Computed values

Compound & Symmetry & Functional & Result \\
\hline
rhombohedral Bi5Al3Br12 & R-3c & r2SCAN meta-GGA & density ρ 4.95 g/cm³; formation energy ΔEcp relative to the most competing phases 12 meV/atom; atomisation energy per atom 2.83 eV atom⁻¹ \\
CoIr2 & Immm & r2SCAN meta-GGA & calculated energy band gap 0.00 eV \\